DFT results

We ran DFT-r2SCAN on Y8Sc (I4/mmm) and found that its stiffness matrix element C<sub>11</sub> is 76.1 GPa, its stiffness matrix element C<sub>12</sub> is 7.3 GPa, its stiffness matrix element C<sub>13</sub> is 31.5 GPa, its stiffness matrix element C<sub>33</sub> is 55.4 GPa, its stiffness matrix element C<sub>44</sub> is 34.4 GPa and its stiffness matrix element C<sub>66</sub> is 12.2 GPa.